Q: What does LAK on r2SCAN geometries give for an H atom (of a hydroxyl; nearest O at 0.981 and 1.86 Å; its O has Ga at 2.00 Å (which has 5 O), In at 2.23 Å (6 O), Ga at 2.26 Å (6 O)) at interstitial H (charge +1; as a hydroxyl; nearest metals Ga at 2.4 Å, Ga at 2.6 Å, Ga at 2.7 Å, In at 2.8 Å and In at 2.9 Å) in amorphous ternary oxide containing indium and gallium in a mole ratio of 1 to 5 (remark: such values missed their lab check, which had only other elements; a learned potential made the glass)?
A: The C_Q (e²qQ/h) of ²H is 0.240 MHz and the EFG asymmetry parameter η is 0.04.

Q: What does DFT-r2SCAN give for an H atom (neighbours Ga at 1.65 Å (which has 3 O), Ga at 1.69 Å (3 O); nearest O at 2.50 and 2.61 Å) at an O vacancy holding two H (charge +2; as one H on metal and a hydroxyl; the missing O was bonded to 2 Ga; nearest metals Ga at 1.8 Å, Ga at 2.0 Å, Ga at 2.7 Å, In at 3.3 Å and In at 3.5 Å) in amorphous In-Ga oxide (In:Ga = 1:2) (remark: such values missed their lab check, which had only other elements; a learned potential made the glass)?
A: The C_Q (e²qQ/h) of ²H is 0.092 MHz and the EFG asymmetry parameter η is 0.24.

Q: What does HSE06 on r2SCAN geometries give for an H atom (of a hydroxyl; nearest O at 0.975 and 1.81 Å; its O has In at 2.11 Å (which has 6 O), In at 2.14 Å (6 O), In at 2.35 Å (6 O)) at interstitial H (charge -1; as a hydroxyl; nearest metals In at 2.4 Å, In at 2.5 Å, In at 2.5 Å, In at 2.6 Å and Ga at 3.0 Å) in amorphous In-Ga oxide (In:Ga = 2:1) (remark: such values missed their lab check, which had only other elements; a learned potential made the glass; metals trap two of the electrons, and in HSE06 such forms are almost never as stable as charge +1; includes a lasting rearrangement of the glass)?
A: The C_Q (e²qQ/h) of ²H is 0.262 MHz and the EFG asymmetry parameter η is 0.05.

Task: estimate the HSE06 on r2SCAN geometries result for an H atom (neighbours Ga at 1.55 Å (which has 3 O), Zn at 2.23 Å (4 O); nearest O at 2.40 and 2.64 Å) at an O vacancy holding one H (charge -1; as H on metal; the missing O was bonded to 3 Ga and 1 Zn; nearest metals Ga at 1.6 Å, Ga at 1.7 Å, Ga at 2.3 Å, Zn at 2.6 Å and Ga at 3.4 Å) in amorphous ternary oxide containing gallium and zinc in a mole ratio of 5 to 1 (remark: such values missed their lab check, which had only other elements; a learned potential made the glass; metals trap two of the electrons).
Answer: C_Q (e²qQ/h) of ²H 0.086 MHz and EFG asymmetry parameter η 0.05

Task: estimate the LAK on r2SCAN geometries result for an H atom (neighbours Zn at 1.65 Å (which has 3 O), Ga at 2.03 Å (4 O), Zn at 2.05 Å (4 O); nearest O at 2.44 and 2.71 Å) at interstitial H (charge -1; as H on metal; nearest metals Zn at 1.7 Å, Ga at 2.0 Å, Zn at 2.0 Å, Ga at 3.1 Å and Zn at 3.2 Å) in amorphous In-Ga-Zn oxide (In:Ga:Zn = 2:1:2) (remark: such values missed their lab check, which had only other elements; a learned potential made the glass; usually not the lowest form at this charge).
Answer: C_Q (e²qQ/h) of ²H 0.055 MHz and EFG asymmetry parameter η 0.32

Q: What does LAK on r2SCAN geometries give for an H atom (neighbours Zn at 1.76 Å (which has 3 O), In at 1.91 Å (5 O), In at 2.01 Å (5 O); nearest O at 2.49 and 2.57 Å) at an O vacancy with one H 3.6 Å away (charge -1; as H on metal; the missing O was bonded to 2 In and 1 Zn; the metals nearest to the vacant site are In at 1.6 Å, In at 2.1 Å, In at 2.2 Å, Zn at 2.6 Å and Zn at 3.1 Å) in amorphous In-Ga-Zn oxide (In:Ga:Zn = 3:1:1) (remark: such values missed their lab check, which had only other elements; a learned potential made the glass; it may ionize in a larger cell; metals trap two of the electrons, and in HSE06 such forms are almost never as stable as charge +1)?
A: The C_Q (e²qQ/h) of ²H is -0.049 MHz and the EFG asymmetry parameter η is 0.14.

Q: What does HSE06 on r2SCAN geometries give for an H atom (of a hydroxyl; nearest O at 0.969 and 2.41 Å; its O has Zn at 2.03 Å (which has 4 O), Zn at 2.11 Å (3 O), Zn at 2.16 Å (4 O)) at interstitial H (charge -1; as a hydroxyl; nearest metals Zn at 2.4 Å, Zn at 2.4 Å, Zn at 2.7 Å, Zn at 2.8 Å and Zn at 2.9 Å) in amorphous ternary oxide containing indium and zinc in a mole ratio of 1 to 3 (remark: such values missed their lab check, which had only other elements; a learned potential made the glass; it may ionize in a larger cell; metals trap two of the electrons, and in HSE06 such forms are almost never as stable as charge +1; includes a lasting rearrangement of the glass)?
A: The C_Q (e²qQ/h) of ²H is 0.300 MHz and the EFG asymmetry parameter η is 0.05.

Q: What does LAK on r2SCAN geometries give for an H atom (of a hydroxyl; nearest O at 1.005 and 2.85 Å; its O has Ga at 1.89 Å (which has 4 O), Zn at 2.14 Å (5 O), In at 2.27 Å (5 O); H at 1.286 Å) at two interstitial H from a split H2 (charge 0; as one H on metal and a hydroxyl; the metals nearest to either H are Zn at 1.7 Å, Zn at 1.8 Å, Ga at 2.3 Å, Zn at 2.5 Å and In at 2.7 Å) in amorphous multicomponent oxide with In, Ga and Zn cations in a mole ratio of 1:3:6 (remark: such values missed their lab check, which had only other elements; a learned potential made the glass)?
A: The C_Q (e²qQ/h) of ²H is 0.192 MHz and the EFG asymmetry parameter η is 0.06.

Task: estimate the DFT-r2SCAN result for an H atom (neighbours Zn at 1.78 Å (which has 3 O), Zn at 1.80 Å (3 O), Zn at 2.01 Å (4 O); nearest O at 2.47 and 2.65 Å) at an O vacancy holding one H (charge -1; as H on metal; the missing O was bonded to 1 Ga and 3 Zn; nearest metals Zn at 1.6 Å, Zn at 1.8 Å, Ga at 1.9 Å, Zn at 2.0 Å and In at 3.4 Å) in amorphous-phase InGaZnO4 (remark: such values missed their lab check, which had only other elements; a learned potential made the glass; metals trap two of the electrons, and in HSE06 such forms are almost never as stable as charge +1; the sign means little, as η is near 1).
Answer: C_Q (e²qQ/h) of ²H -0.032 MHz and EFG asymmetry parameter η 1

Task: estimate the LAK on r2SCAN geometries result for an H atom (neighbours Ga at 1.60 Å (which has 3 O), Zn at 1.96 Å (4 O); nearest O at 2.74 and 2.81 Å) at an O vacancy holding one H (charge -1; as H on metal; the missing O was bonded to 2 Ga and 2 Zn; nearest metals Ga at 1.8 Å, Zn at 2.2 Å, Ga at 2.4 Å, Zn at 3.3 Å and Ga at 3.6 Å) in amorphous In-Ga-Zn oxide (In:Ga:Zn = 1:3:2) (remark: such values missed their lab check, which had only other elements; a learned potential made the glass; metals trap two of the electrons, and in HSE06 such forms are almost never as stable as charge +1).
Answer: C_Q (e²qQ/h) of ²H 0.085 MHz and EFG asymmetry parameter η 0.07

Q: What does LAK on r2SCAN geometries give for an H atom (neighbours Ga at 1.61 Å (which has 4 O); nearest O at 2.58 and 2.63 Å) at interstitial H (charge -1; as H on metal; nearest metals Ga at 1.6 Å, Ga at 2.7 Å, Zn at 2.7 Å, Zn at 3.0 Å and Zn at 3.3 Å) in amorphous multicomponent oxide with In, Ga and Zn cations in a mole ratio of 1:2:1 (remark: such values missed their lab check, which had only other elements; a learned potential made the glass; usually not the lowest form at this charge)?
A: The C_Q (e²qQ/h) of ²H is 0.064 MHz and the EFG asymmetry parameter η is 0.05.

Q: What does HSE06 on r2SCAN geometries give for an H atom (of a hydroxyl; nearest O at 0.967 and 2.62 Å; its O has Ga at 2.05 Å (which has 3 O), Zn at 2.08 Å (4 O), Ga at 2.15 Å (5 O)) at interstitial H (charge -1; as a hydroxyl; nearest metals Ga at 2.5 Å, Ga at 2.6 Å, Zn at 2.6 Å, Zn at 2.9 Å and Zn at 3.4 Å) in amorphous ternary oxide containing gallium and zinc in a mole ratio of 1 to 1 (remark: such values missed their lab check, which had only other elements; a learned potential made the glass; metals trap two of the electrons; includes a lasting rearrangement of the glass)?
A: The C_Q (e²qQ/h) of ²H is 0.299 MHz and the EFG asymmetry parameter η is 0.03.

Task: estimate the LAK on r2SCAN geometries result for an H atom (of a hydroxyl; nearest O at 0.970 and 1.91 Å; its O has Zn at 1.97 Å (which has 5 O), Zn at 2.07 Å (5 O), Zn at 2.09 Å (5 O)) at interstitial H (charge +1; as a hydroxyl; nearest metals Zn at 2.4 Å, Zn at 2.4 Å, Zn at 2.5 Å, Zn at 2.7 Å and In at 2.7 Å) in amorphous In-Ga-Zn oxide (In:Ga:Zn = 1:1:4) (remark: such values missed their lab check, which had only other elements; a learned potential made the glass).
Answer: C_Q (e²qQ/h) of ²H 0.272 MHz and EFG asymmetry parameter η 0.02

Q: What does DFT-r2SCAN give for an H atom (neighbours Ga at 1.82 Å (which has 3 O), In at 1.88 Å (4 O); nearest O at 2.58 and 2.60 Å) at an O vacancy holding one H (charge -1; as H on metal; the missing O was bonded to 2 In and 1 Ga; nearest metals Ga at 1.6 Å, In at 1.7 Å, In at 2.4 Å, Zn at 3.3 Å and Zn at 3.7 Å) in amorphous multicomponent oxide with In, Ga and Zn cations in a mole ratio of 5:1:6 (remark: such values missed their lab check, which had only other elements; a learned potential made the glass; it may ionize in a larger cell; metals trap two of the electrons, and in HSE06 such forms are almost never as stable as charge +1)?
A: The C_Q (e²qQ/h) of ²H is 0.053 MHz and the EFG asymmetry parameter η is 0.28.

Task: estimate the HSE06 on r2SCAN geometries result for an H atom (of a hydroxyl; nearest O at 1.022 and 1.49 Å; its O has In at 2.18 Å (which has 6 O), In at 2.20 Å (6 O), In at 2.24 Å (6 O)) at interstitial H (charge +1; as a hydroxyl; nearest metals In at 2.4 Å, In at 2.4 Å, In at 2.8 Å, In at 2.9 Å and In at 2.9 Å) in amorphous In-Ga oxide (In:Ga = 3:1) (remark: such values missed their lab check, which had only other elements; a learned potential made the glass).
Answer: C_Q (e²qQ/h) of ²H 0.144 MHz and EFG asymmetry parameter η 0.16